transition-state theory on rev-vdW-DF2//r2SCAN+rVV10 (no better than guessing on published processes) gives the initial uptake of MoCl5 with no inhibitor on bare Pt(111) surface relative to amorphous SiO$_2$ with 4.1 OH nm⁻² (precursor at 10 Pa) (remark: this method missed its lab check on sticking probabilities; first steps on ideal surfaces, not a film's selectivity; one patch of a glass that a learned potential made; the slab has a lower form; this approach missed its lab check on selectivity; uptake on Pt(111) may be too high; uptake on SiO2 may be too low) a log10 of the uptake rate ratio of Pt(111) to SiO$_2$ at 250 °C of 2.0 and a log10 of the uptake rate ratio of Pt(111) to SiO$_2$ at 400 °C of 2.5.